Computed values

orthorhombic MgVO3 (Cmcm, No. 63); r2SCAN meta-GGA; crystallographic density Dx 2.95 g/cm^3; energy above the convex hull of competing phases -1 meV per atom; E_coh per atom 5.80 eV atom⁻¹
tetragonal Ca2Pd6As2P3 (I4/mmm, No. 139); r2SCAN meta-GGA; crystallographic density Dx 7.17 g/cm^3; energy above the convex hull of competing phases 50 meV per atom; E_coh per atom 4.18 eV atom⁻¹; electronic density of states at the Fermi level N(EF) 0.40 per eV per atom
cubic barium metastannate (Pm-3m, No. 221); r2SCAN+rVV10; crystallographic density Dx 7.23 g/cm^3; energy above the convex hull of competing phases -41 meV per atom; E_coh per atom 5.41 eV atom⁻¹ [lab value: density = 7.24 g/cm³ (cubic, 298 K)]
monoclinic Na6Ge2S7 (C2/c, No. 15); r2SCAN meta-GGA; crystallographic density Dx 2.44 g/cm^3; energy above the convex hull of competing phases -12 meV per atom; E_coh per atom 3.42 eV atom⁻¹
monoclinic Ge2MoO6 (C2/c, No. 15); r2SCAN+U+rVV10; crystallographic density Dx 4.79 g/cm^3; energy above the convex hull of competing phases 143 meV per atom
CdZnTe2 (I-42d); r2SCAN+rVV10; crystallographic density Dx 5.72 g/cm^3; energy above the convex hull of competing phases 3 meV per atom; E_coh per atom 2.51 eV atom⁻¹
monoclinic La4OsSi (C2/c, No. 15); r2SCAN meta-GGA; crystallographic density Dx 7.23 g/cm^3; energy above the convex hull of competing phases 55 meV per atom; E_coh per atom 5.13 eV atom⁻¹; electronic density of states at the Fermi level N(EF) 0.74 per eV per atom
Y2MnFeO6 (P21/c); r2SCAN+U; crystallographic density Dx 5.64 g/cm^3; energy above the convex hull of competing phases 8 meV per atom